Calculated properties

Task: estimate the HSE06 on r²SCAN geometries result for an H atom (neighbours Ga at 1.55 Å (which has 4 O); nearest O at 2.52 and 2.56 Å) at an O vacancy with one H 3.0 Å away (charge 0; as H on metal; the missing O was bonded to 3 Ga; the metals nearest to the vacant site are Ga at 1.2 Å, Ga at 1.8 Å, Ga at 2.5 Å, Ga at 3.1 Å and Ga at 3.2 Å) in amorphous Ga2O3 (a-Ga2O3) (remark: not checked against measurements; a learned potential made the glass; this form is never the stable one in HSE06).
Answer: isotropic ¹H hyperfine coupling 15.1 MHz, principal ¹H hyperfine value (smallest in size) 12.7 MHz, principal ¹H hyperfine value (middle in size) 13.9 MHz and principal ¹H hyperfine value (largest in size) 18.7 MHz

Q: What does r²SCAN+rVV10//rev-vdW-DF2 give for CH3CH2OH adsorbed on Ru(0001) precovered with 1.9 (MeCp) per nm² (1.59 nm² cell) (remark: the same calculation in rev-vdW-DF2 missed its lab check on clean surfaces; the clean surface's cell may differ in width)?
A: The change in adsorption energy from the clean surface (positive if weaker) is 0.11 eV.

Q: What does TASK give for interstitial H near the interface of SiO2 on 4H-SiC(11-20) (6.8 Å into the 4H-SiC from interface 1, bonded to 1 C + 1 Si at charge +1, bonded to 4 Si at charge -1) (remark: one site in one model; its depth differs with its charge; the same calculation in HSE06 missed its lab check)?
A: The transition level above valence band of 4H-SiC (+1/-1) is 1.50 eV.

Q: What does transition-state theory with Eckart tunneling on PBE0-D3(BJ)//ωB97X-D3(BJ) give for the gas-phase abstraction Al(CH3CH(CH3)O)(CH3)2 + Cl → Al(CH3CH(CH3)O)(CH2)(CH3) + HCl (remark: overstated, as the saddle lies below the reactants; the pair may be trapped as a complex)?
A: The log10 of the rate constant in cm³ molecule⁻¹ s⁻¹ (100 °C, high-pressure limit) is -9.4, the log10 of the rate constant in cm³ molecule⁻¹ s⁻¹ (200 °C, high-pressure limit) is -9.3, the log10 of the rate constant in cm³ molecule⁻¹ s⁻¹ (300 °C, high-pressure limit) is -9.4 and the log10 of the rate constant in cm³ molecule⁻¹ s⁻¹ (400 °C, high-pressure limit) is -9.5.

Q: What does binary-encounter-Bethe (BEB) theory on G0W0 levels//ωB97X-D3(BJ) give for gaseous TiMe4 (name: tetramethyltitanium) (remark: not checked against measurements)?
A: The peak total electron-impact ionization cross section is 18.0 Å² and the electron energy at the peak of the ionization cross section is 70 eV.

Task: estimate the DFT-r2SCAN result for Si-site vanadium complexed with Si-site Sc in 4H-silicon carbide (4H stacking, defect charge 0, Si site with 4×C at 1.88 to 1.89 Å plus Si site with 4×C at 1.89 to 1.90 Å) (remark: such values missed their lab check).
Answer: initial-state Si 2p binding-energy shift from the perfect crystal (one atom 3.8 Å from the defect's centre) 0.28 eV, initial-state Si 2p binding-energy shift from the perfect crystal (mean over 2 atoms 4.0 Å from the defect's centre) 0.18 eV, initial-state Si 2p binding-energy shift from the perfect crystal (one atom 4.2 Å from the defect's centre) -0.20 eV and initial-state Si 2p binding-energy shift from the perfect crystal (mean over 2 atoms 4.4 Å from the defect's centre) 0.18 eV

Task: estimate the HSE06 on r²SCAN geometries result for an H atom (of a hydroxyl; nearest O at 0.992 and 1.64 Å; its O has Zn at 2.00 Å (which has 4 O), In at 2.24 Å (5 O), In at 2.52 Å (5 O)) at an O vacancy holding two H (charge +2; as one H on metal and a hydroxyl; the missing O was bonded to 3 In and 1 Zn; nearest metals In at 2.1 Å, In at 2.2 Å, Zn at 2.7 Å, In at 2.7 Å and Zn at 2.9 Å) in a-InGaZnO (In:Ga:Zn = 3:1:1) (remark: such values missed their lab check, which had only other elements; a learned potential made the glass).
Answer: quadrupole coupling C_Q of ²H 0.210 MHz and field-gradient asymmetry η 0.01

Q: What does HSE06-D3(BJ)//r²SCAN+rVV10 give for the reaction Zr* + F* + CH3COOH(g) → Zr(CH3COO)* + HF(g) at a top Zr atom (originally bonded to 6 F) on β-ZrF4 (100) facet (surface unit cell of 1.54 nm²) (remark: not checked against measurements)?
A: The reaction energy of the ligand's uptake is -0.69 eV.

Task: estimate the DFT-HSE06 result for Zr on La's site in hexagonal La2O3 (P-3m1) (charge 0, spin 1/2, about Cs symmetry) (remark: this charge is never the stable one).
Answer: net spin on all the La atoms 0.26 electrons, net spin on all the O atoms 0.42 electrons and net spin on all the Zr atoms 0.32 electrons

Task: estimate the optB86b-vdW on r²SCAN geometries result for dissolved Ru in Ta4N5 (I4/m) (rich limits set by the pure elements or spontaneous vacancies, ignoring other compounds) (remark: not checked against measurements; this route is in doubt).
Answer: equilibrium activation energy of diffusion as an interstitial, from its most stable site (Ta-rich) 5.64 eV and equilibrium activation energy of diffusion as an interstitial, from its most stable site (N-rich) 6.15 eV

Task: estimate the harmonic transition-state theory on RPBE//rev-vdW-DF2 result for the reaction MoI4* + H* → MoI3* + HI* on Si-terminated Mo3Si(110) precovered with 14.8 H per nm² (1.35 nm² surface supercell) (remark: the layer rearranges into a higher form than its reference, and a lower one may exist; an adsorbed state may be short-lived; the barrier may be far too high, as the path may not begin at the reactant's lowest pose; only an estimate, as no saddle converged; may be too fast, as any rise to the separated fragments isn't counted).
Answer: log10 of the forward rate constant in s⁻¹ (200 °C, per site at unit coverages) -8.6, log10 of the forward rate constant in s⁻¹ (300 °C, per site at unit coverages) -4.6 and log10 of the forward rate constant in s⁻¹ (400 °C, per site at unit coverages) -1.8

Q: What does DFT-HSE06 give for an O vacancy holding one H in amorphous Ga-Sn oxide (Ga:Sn = 1:1) (mean over sites, Fermi level at the conduction band minimum, against ½O2 and ½H2) (remark: a learned potential made the glass; not checked against measurements; some of its traps are shallow in r2SCAN, and may ionise in a larger cell; at some sites another trap is over 1 eV lower)?
A: The formation energy (charge -1) is 4.34 eV.

Q: What does DFT-r2SCAN give for H_i defect in amorphous In-Sn oxide, cation ratio In:Sn = 9:1 (153-atom supercell, sample 4, EF at the CBM, referenced to ½H2) (remark: a learned potential made the glass; not checked against measurements)?
A: The formation energy at the most stable site (charge +1) is -1.55 eV and the formation energy at the most stable site (charge -1, counting only the hydride at -1) is 1.36 eV.

Q: What does collision-limit rate theory on PW6B95-D3(BJ)//ωB97X-D3(BJ) give for the gas-phase ligand exchange ScH2Br + SiH4 → ScH3 + SiH3Br (remark: not checked against measurements; no saddle was found, and the real rate may be far lower)?
A: The log10 of an upper bound on the rate constant in cm³ molecule⁻¹ s⁻¹ (100 °C, high-pressure limit) is -30.5, the log10 of an upper bound on the rate constant in cm³ molecule⁻¹ s⁻¹ (200 °C, high-pressure limit) is -26.0, the log10 of an upper bound on the rate constant in cm³ molecule⁻¹ s⁻¹ (300 °C, high-pressure limit) is -23.1 and the log10 of an upper bound on the rate constant in cm³ molecule⁻¹ s⁻¹ (400 °C, high-pressure limit) is -21.0.

Q: What does PBEsol on HSE06 geometries give for interstitial H (charge -1; 0.3 Å into the amorphous Al2O3 from the interface at the Ga face (0001) of Al0.25Ga0.75N; nearest its centre are H at 0.0 Å, Ga at 1.7 Å and Al at 1.7 Å) in a stack of Al2O3 on Al0.25Ga0.75N(0001) (remark: atoms' shifts narrowly missed their lab check; one small model of the interface; the glass has partly ordered)?
A: The initial-state N 1s binding-energy shift caused by the defect (one atom 2.4 Å from the defect's centre) is -0.80 eV, the initial-state Al 2p binding-energy shift caused by the defect (one atom 2.5 Å from the defect's centre) is -0.33 eV, the initial-state N 1s binding-energy shift caused by the defect (one atom 2.6 Å from the defect's centre) is -0.58 eV, the initial-state O 1s binding-energy shift caused by the defect (one atom 2.6 Å from the defect's centre) is -0.37 eV, the initial-state N 1s binding-energy shift caused by the defect (one atom 2.9 Å from the defect's centre) is -0.32 eV and the initial-state Al 2p binding-energy shift caused by the defect (one atom 3.3 Å from the defect's centre) is -0.54 eV.

Q: What does PBEsol on r²SCAN+rVV10 geometries give for a freestanding HfO2 membrane with (001) faces and 6 cation layers, derived from the monoclinic P21/c polymorph (2×1 cell with bare faces: 2 Al substituted for Hf, 1 V_O, 53 Å² cell, dopant layer = 2nd cation layer from the surface) (remark: the same calculation in r2SCAN+rVV10 missed its lab check)?
A: The segregation energy from the film's middle (negative if favorable) is -0.583 eV per Al.